Computed values

When the BrF₄⁺ + F + 2e⁻ channel in electron ionization of gaseous BrF₅ is calculated with ωB97M-V//ωB97X-D3(BJ) (remark: not checked against measurements), the thermochemical threshold energy at 0 K is 13.18 eV.

When O atom elimination from SnO₂ upon gas-phase electron capture to leave the SnO⁻ anion is calculated with B2GP-PLYP-D3(BJ)//ωB97X-D3(BJ) (remark: not checked against measurements), the thermochemical threshold energy at 0 K is 1.77 eV.